Computed values

amorphous InGaZnO4 of low density (4.75 g/cm³), O atom (bonded to 1 In and 3 Ga at 1.90 to 2.42 Å), defect-free, quenched sample 7 | DFT-r2SCAN (remark: such values missed their lab check; a learned potential made the glass) | quadrupole coupling C_Q of ¹⁷O 3.35 MHz | field-gradient asymmetry η 0.32
amorphous In-Ga-Zn oxide (In:Ga:Zn = 1:3:6), O atom (bonded to 2 In and 2 Zn; 3.00 Å from the defect) at an O vacancy (charge 0; the missing O was bonded to 4 Zn; nearest metals Zn at 1.6 Å, Zn at 1.7 Å, Zn at 1.8 Å, Zn at 1.9 Å and Zn at 2.7 Å) | HSE06 on r2SCAN geometries (remark: such values missed their lab check; a learned potential made the glass) | quadrupole coupling C_Q of ¹⁷O 2.82 MHz
amorphous In-Ga-Zn oxide (In:Ga:Zn = 4:1:1), O atom (bonded to 4 In; 2.65 Å from the defect) at an O vacancy holding one H (charge -1; as H on metal; the missing O was bonded to 2 In and 1 Ga; nearest metals In at 1.7 Å, In at 1.8 Å, In at 2.1 Å, In at 3.0 Å and In at 3.6 Å) | DFT-r2SCAN (remark: such values missed their lab check; a learned potential made the glass; it may ionize in a larger cell; metals trap two of the electrons, and in HSE06 such forms are almost never as stable as charge +1) | quadrupole coupling C_Q of ¹⁷O 1.96 MHz | field-gradient asymmetry η 0.56
amorphous In-Ga oxide (In:Ga = 1:2), O atom (bonded to 3 Ga; 3.03 Å from the defect) at an O vacancy (charge 0; the missing O was bonded to 2 In and 2 Ga; nearest metals Ga at 1.8 Å, In at 1.8 Å, Ga at 2.2 Å, In at 2.8 Å and Ga at 3.5 Å) | DFT-r2SCAN (remark: such values missed their lab check; a learned potential made the glass; includes a lasting rearrangement of the glass; the sign means little, as η is near 1) | quadrupole coupling C_Q of ¹⁷O 5.40 MHz | field-gradient asymmetry η 0.99
glassy In2O3, O atom (bonded to 4 In; 2.91 Å from the defect) at an O vacancy (charge +2; the missing O was bonded to 4 In; nearest metals In at 1.9 Å, In at 2.3 Å, In at 2.6 Å, In at 2.8 Å and In at 3.0 Å) | LAK on r2SCAN geometries (remark: such values missed their lab check; a learned potential made the glass) | quadrupole coupling C_Q of ¹⁷O 1.17 MHz
glassy Ga2O3, O atom (bonded to 3 Ga; 3.25 Å from the defect) at interstitial H (charge +1; as a hydroxyl; nearest metals Ga at 2.2 Å, Ga at 2.3 Å, Ga at 2.6 Å, Ga at 2.9 Å and Ga at 2.9 Å) | DFT-r2SCAN (remark: such values missed their lab check; a learned potential made the glass; includes a lasting rearrangement of the glass) | quadrupole coupling C_Q of ¹⁷O 5.37 MHz | field-gradient asymmetry η 0.40
non-crystalline In–Ga–Zn oxide with [In]:[Ga]:[Zn] = 2:1:1, O atom (bonded to 2 In and 2 Zn; 3.26 Å from the defect) at interstitial H (charge -1; as H on metal; nearest metals Ga at 1.9 Å, In at 2.0 Å, Zn at 2.5 Å, In at 3.0 Å and In at 3.1 Å) | HSE06 on r2SCAN geometries (remark: such values missed their lab check; a learned potential made the glass; usually not the lowest form at this charge) | quadrupole coupling C_Q of ¹⁷O -0.86 MHz
non-crystalline In–Ga–Zn oxide with [In]:[Ga]:[Zn] = 2:3:1, O atom (bonded to 1 In, 1 Ga and 1 Zn; 2.74 Å from the defect) at an O vacancy (charge +2; the missing O was bonded to 1 In, 2 Ga and 1 Zn; nearest metals Ga at 1.9 Å, Ga at 2.2 Å, Zn at 2.3 Å, In at 2.7 Å and Ga at 3.0 Å) | HSE06 on r2SCAN geometries (remark: such values missed their lab check; a learned potential made the glass) | quadrupole coupling C_Q of ¹⁷O 6.15 MHz
non-crystalline In–Ga–Zn oxide with [In]:[Ga]:[Zn] = 2:2:1, O atom (bonded to 2 In and 2 Ga at 1.89 to 2.39 Å), defect-free, quenched sample 2 | HSE06 on r2SCAN geometries (remark: such values missed their lab check; a learned potential made the glass) | quadrupole coupling C_Q of ¹⁷O 2.90 MHz
amorphous In-Zn mixed oxide with a molar In-to-Zn ratio of 2:1, O atom (bonded to 3 In; 2.95 Å from the defect) at an O vacancy holding one H (charge +1; as H on metal; the missing O was bonded to 3 In; nearest metals In at 2.0 Å, In at 2.1 Å, In at 2.8 Å, In at 3.3 Å and In at 3.7 Å) | HSE06 on r2SCAN geometries (remark: such values missed their lab check; a learned potential made the glass) | quadrupole coupling C_Q of ¹⁷O -5.93 MHz
amorphous In-Ga-Zn oxide (In:Ga:Zn = 10:1:1), O atom (bonded to 2 In, 1 Ga and 1 Zn; to 2 In and 1 Ga without the defect; 3.60 Å from the defect) at interstitial H (charge +1; as a hydroxyl; nearest metals Zn at 2.4 Å, In at 2.6 Å, Ga at 2.6 Å, In at 2.7 Å and In at 2.8 Å) | DFT-r2SCAN (remark: such values missed their lab check; a learned potential made the glass; the sign means little, as η is near 1) | quadrupole coupling C_Q of ¹⁷O 3.55 MHz | field-gradient asymmetry η 0.96
non-crystalline In–Ga–Zn oxide with [In]:[Ga]:[Zn] = 1:2:1, O atom (bonded to 3 Ga; to 1 In and 3 Ga without the defect; 3.79 Å from the defect) at interstitial H (charge +1; as a hydroxyl; nearest metals Ga at 2.5 Å, Ga at 2.5 Å, In at 2.6 Å, Ga at 2.9 Å and Ga at 3.3 Å) | DFT-r2SCAN (remark: such values missed their lab check; a learned potential made the glass) | quadrupole coupling C_Q of ¹⁷O 4.34 MHz | field-gradient asymmetry η 0.40
amorphous In-Ga mixed oxide with a molar In-to-Ga ratio of 1:1, O atom (bonded to 2 In and 1 Ga at 1.82 to 2.22 Å), defect-free, quenched sample 2 | LAK on r2SCAN geometries (remark: such values missed their lab check; a learned potential made the glass) | quadrupole coupling C_Q of ¹⁷O 4.58 MHz
non-crystalline In–Ga–Zn oxide with [In]:[Ga]:[Zn] = 5:1:6, O atom (bonded to 2 In and 2 Zn; to 2 In and 1 Zn without the defect; 3.29 Å from the defect) at an O vacancy holding one H (charge -1; as H on metal; the missing O was bonded to 3 In; nearest metals In at 1.9 Å, In at 2.2 Å, In at 2.4 Å, In at 2.5 Å and Ga at 3.6 Å) | DFT-r2SCAN (remark: such values missed their lab check; a learned potential made the glass; it may ionize in a larger cell; metals trap two of the electrons, and in HSE06 such forms are almost never as stable as charge +1; includes a lasting rearrangement of the glass) | quadrupole coupling C_Q of ¹⁷O 3.97 MHz | field-gradient asymmetry η 0.16
non-crystalline In–Ga–Zn oxide with [In]:[Ga]:[Zn] = 3:1:2, O atom (bonded to 1 In, 1 Ga and 2 Zn; 2.70 Å from the defect) at interstitial H (charge -1; as H on metal; nearest metals Zn at 1.7 Å, In at 1.9 Å, In at 2.8 Å, Zn at 3.0 Å and Zn at 3.2 Å) | LAK on r2SCAN geometries (remark: such values missed their lab check; a learned potential made the glass; usually not the lowest form at this charge; includes a lasting rearrangement of the glass) | quadrupole coupling C_Q of ¹⁷O -2.11 MHz
non-crystalline In–Ga–Zn oxide with [In]:[Ga]:[Zn] = 5:1:3, O atom (bonded to 1 In, 1 Ga and 2 Zn at 1.86 to 2.35 Å) (the higher in coupling of 2 such), defect-free, quenched sample 1 | LAK on r2SCAN geometries (remark: such values missed their lab check; a learned potential made the glass) | quadrupole coupling C_Q of ¹⁷O 1.83 MHz
non-crystalline In–Ga–Zn oxide with [In]:[Ga]:[Zn] = 1:1:2, O atom (bonded to 3 In and 1 Zn; 2.95 Å from the defect) at an O vacancy holding one H (charge +1; as H on metal; the missing O was bonded to 1 Ga and 2 Zn; nearest metals Zn at 1.7 Å, Zn at 1.8 Å, Ga at 2.6 Å, Zn at 3.1 Å and Ga at 3.2 Å) | LAK on r2SCAN geometries (remark: such values missed their lab check; a learned potential made the glass) | quadrupole coupling C_Q of ¹⁷O 3.11 MHz
amorphous In-Ga-Zn oxide (In:Ga:Zn = 3:1:1), O atom (bonded to 4 Zn; 3.07 Å from the defect) at an O vacancy holding one H (charge +1; as H on metal; the missing O was bonded to 1 In and 3 Zn; nearest metals In at 2.0 Å, Zn at 2.1 Å, Zn at 2.2 Å, Zn at 2.7 Å and Zn at 3.2 Å) | LAK on r2SCAN geometries (remark: such values missed their lab check; a learned potential made the glass; the sign means little, as η is near 1) | quadrupole coupling C_Q of ¹⁷O 0.85 MHz
amorphous Ga-Zn oxide (Ga:Zn = 5:1), O atom (bonded to 3 Ga; 2.31 Å from the defect) at interstitial H (charge +1; as a hydroxyl; nearest metals Ga at 2.3 Å, Ga at 2.4 Å, Ga at 2.5 Å, Ga at 2.5 Å and Ga at 3.1 Å) | HSE06 on r2SCAN geometries (remark: such values missed their lab check; a learned potential made the glass) | quadrupole coupling C_Q of ¹⁷O 4.78 MHz
amorphous In-Ga mixed oxide with a molar In-to-Ga ratio of 3:1, O atom (bonded to 3 In at 2.07 to 2.11 Å), defect-free, quenched sample 4 | LAK on r2SCAN geometries (remark: such values missed their lab check; a learned potential made the glass) | quadrupole coupling C_Q of ¹⁷O 4.97 MHz
amorphous In-Zn mixed oxide with a molar In-to-Zn ratio of 1:1, O atom (bonded to 3 In and 1 Zn; 3.09 Å from the defect) at an O vacancy holding one H (charge +1; as H on metal; the missing O was bonded to 3 In and 1 Zn; nearest metals Zn at 2.0 Å, In at 2.2 Å, In at 2.2 Å, In at 2.7 Å and Zn at 3.3 Å) | LAK on r2SCAN geometries (remark: such values missed their lab check; a learned potential made the glass) | quadrupole coupling C_Q of ¹⁷O 3.29 MHz
non-crystalline In–Ga–Zn oxide with [In]:[Ga]:[Zn] = 1:3:2, O atom (bonded to 2 Ga and 1 Zn; 3.91 Å from the defect) at an O vacancy holding one H (charge -1; as H on metal; the missing O was bonded to 1 Ga and 3 Zn; nearest metals Ga at 1.6 Å, Zn at 1.6 Å, Ga at 2.0 Å, Ga at 3.2 Å and Ga at 3.3 Å) | LAK on r2SCAN geometries (remark: such values missed their lab check; a learned potential made the glass; it may ionize in a larger cell; metals trap two of the electrons, and in HSE06 such forms are almost never as stable as charge +1) | quadrupole coupling C_Q of ¹⁷O 5.58 MHz
non-crystalline In–Ga–Zn oxide with [In]:[Ga]:[Zn] = 2:1:3, O atom (bonded to 3 In and 1 Zn at 1.94 to 2.32 Å), defect-free, quenched sample 1 | HSE06 on r2SCAN geometries (remark: such values missed their lab check; a learned potential made the glass; the sign means little, as η is near 1) | quadrupole coupling C_Q of ¹⁷O 2.26 MHz
amorphous Ga-Zn oxide (Ga:Zn = 2:1), O atom (bonded to 2 Ga and 1 Zn at 1.84 to 1.90 Å), defect-free, quenched sample 2 | LAK on r2SCAN geometries (remark: such values missed their lab check; a learned potential made the glass) | quadrupole coupling C_Q of ¹⁷O 4.83 MHz